Computed values

LaNi2B2C (I4/mmm) by r2SCAN -> volume 11.6 Å^3/atom
Ga4AlSb5 (I-4) by PBEsol -> volume 28.7 Å^3/atom
Ti3Se (R-3c) by HSE06 -> volume 18.3 Å^3/atom
ScGaAl2N4 (R3m), biaxially strained by +2.25% in the (0001) plane by SOGGA -> volume 12.0 Å^3/atom
Cs3RbTe2 (P-4m2) by r2SCAN -> volume 58.3 Å^3/atom
Cd3MgS3Te (P3m1) by PBEsol -> volume 26.3 Å^3/atom
Cu2SiSe3 (Imm2) by PBEsol -> volume 20.3 Å^3/atom
Ga3AlSb4 (Amm2) by LDA -> volume 27.9 Å^3/atom